* In2Al [C2/c], (001) surface, 11.1 Å film: HISS (remark: doubtful: it includes the strain energy of another functional's geometry) surface formation energy 0.53 J/m2
* Sn2HgBi2 [P-1], (001) surface, 11.5 Å film: DFT-LDA (remark: doubtful: it includes the strain energy of another functional's geometry) surface formation energy 0.63 J/m2
* monoclinic Ba2MgO3 [C2/c], (001)-oriented surface, film thickness 18.7 Å: r²SCAN+D3(BJ) surface formation energy 0.95 J/m2
* monoclinic PbZrO3 [P21/c], (110)-oriented surface, film thickness 8.7 Å: MS-PBEl (remark: doubtful: it includes the strain energy of another functional's geometry) surface formation energy 0.64 J/m2
* Mg5Rh4In [P4/mmm], (110) surface, 8.8 Å film: HSE (remark: doubtful: it includes the strain energy of another functional's geometry) surface formation energy 1.41 J/m2
* orthorhombic CaNiGa2 [Cmcm], (110)-oriented surface, film thickness 3.7 Å: SevenNet-l3i5 (machine-learned potential) surface formation energy 0.80 J/m2
* orthorhombic Y2Se2Te [Immm], (100)-oriented surface, film thickness 8.4 Å: WC (remark: doubtful: it includes the strain energy of another functional's geometry) surface formation energy 0.80 J/m2
* bcc V, (111)-oriented surface, film thickness 12.0 Å: r²SCAN surface formation energy 2.98 J/m2; vs measured: V (bcc, Im-3m): mean surface energy 2.5 J/m²
* tetragonal Cd2Hg2ZnTe5 [I-4m2], (100)-oriented surface, film thickness 9.1 Å: GGA-PBEsol surface formation energy 0.23 J/m2
* trigonal PdAuCuSn2 [P3m1], (11-20)-oriented surface, film thickness 6.6 Å: r²SCAN surface formation energy 0.76 J/m2
* Nb2Pd [Fmmm], (100) surface, 7.2 Å film: HISS+SOC (remark: doubtful: it includes the strain energy of another functional's geometry) surface formation energy 2.48 J/m2
* cubic MnTiF6 [Fm-3m], (001)-oriented surface, film thickness 11.9 Å: r²SCAN surface formation energy 0.32 J/m2
* rhombohedral NiCu2Al [R3m], (11-20)-oriented surface, film thickness 5.2 Å: DFT-LDA (remark: doubtful: it includes the strain energy of another functional's geometry) surface formation energy 2.11 J/m2
* rhombohedral Ta2Mo3 [R-3m], (0001)-oriented surface, film thickness 9.3 Å: EAM (force field) surface formation energy 2.68 J/m2
* trigonal RbKAg2Te2 [P-3m1], (11-20)-oriented surface, film thickness 11.8 Å: GGA-PBEsol surface formation energy 0.36 J/m2
* tetragonal Zn5SSe2Te2 [I-4m2], (100)-oriented surface, film thickness 8.2 Å: Stillinger-Weber (force field) surface formation energy 0.84 J/m2
* tetragonal Sr2CuO2ClI [I4mm], (100)-oriented surface, film thickness 9.9 Å: HISS (remark: doubtful: it includes the strain energy of another functional's geometry) surface formation energy 0.82 J/m2
* monoclinic Rb2TcBr2I4 [C2/m], (110)-oriented surface, film thickness 12.3 Å: r²SCAN surface formation energy 0.08 J/m2
* LaAlO3 [C2/c], (010) surface, 9.8 Å film: GGA-PBEsol surface formation energy 1.08 J/m2
* orthorhombic TaMoO4 [Cmmm], (100)-oriented surface, film thickness 13.9 Å: HSE (remark: doubtful: it includes the strain energy of another functional's geometry) surface formation energy 0.68 J/m2
* Ta2Cr [I4/mmm], (001) surface, 19.3 Å film: HSE (remark: doubtful: it includes the strain energy of another functional's geometry) surface formation energy 2.47 J/m2
* trigonal Ir3Si2 [P-3m1], (11-20)-oriented surface, film thickness 4.0 Å: HSE12 (remark: doubtful: it includes the strain energy of another functional's geometry) surface formation energy 2.71 J/m2
* tetragonal Ir3Co4 [I4/mmm], (001)-oriented surface, film thickness 12.2 Å: GGA-PBEsol surface formation energy 3.19 J/m2
* orthorhombic CuMoO4 [Cmcm], (110)-oriented surface, film thickness 9.6 Å: r²SCAN+rVV10 surface formation energy 2.37 J/m2
* hexagonal Ti2PtAl3 [P63/mmc], (10-10)-oriented surface, film thickness 8.9 Å: EAM (force field) surface formation energy 1.04 J/m2
* orthorhombic Au5Cu [Amm2], (010)-oriented surface, film thickness 7.1 Å: EAM (force field) surface formation energy 1.20 J/m2
* tetragonal MgY2Au [P4/mmm], (110)-oriented surface, film thickness 5.2 Å: r²SCAN+D3(BJ)-ATM surface formation energy 1.21 J/m2
* trigonal HfZrN [P3m1], (11-20)-oriented surface, film thickness 11.3 Å: GGA-PBEsol surface formation energy 2.25 J/m2
* monoclinic MnSe2O5 [C2/c], (001)-oriented surface, film thickness 12.7 Å: HSE surface formation energy 0.16 J/m2
* trigonal GaAl3N2P2 [P3m1], (11-20)-oriented surface, film thickness 7.0 Å: HSE (remark: doubtful: it includes the strain energy of another functional's geometry) surface formation energy 0.49 J/m2
* Y3MnAl3Ge2 [P-62m], (10-10) surface, 17.9 Å film: GGA-PBEsol (remark: not the ground state) surface formation energy 1.44 J/m2
* tetragonal Co3PdNi2 [P4/mmm], (101)-oriented surface, film thickness 9.8 Å: HISS (remark: doubtful: it includes the strain energy of another functional's geometry) surface formation energy 1.16 J/m2